Computed values

With GW (G₀W₀@r2SCAN), we obtain for magnesium tin oxide (MgSn3O4) (space group Pmm2) a computed smallest direct gap of 2.792 eV.